First-principles data

formula  system  theory  remark  vertical ionization energy from occupied level 7 (counted from the HOMO, degenerate levels as one) [eV]
gaseous ScOF  name: fluorooxoscandium  G0W0@ωB97X-D3(BJ)//ωB97X-D3(BJ)  not checked against measurements  38.9